DFT (r2SCAN) run on SrCu3SbO5 (space group Pmmm) finished: energy of formation = -1.32 eV/atom
DFT (r2SCAN) run on ErHfZnSi2 (space group C2/m) finished: energy of formation = -0.69 eV/atom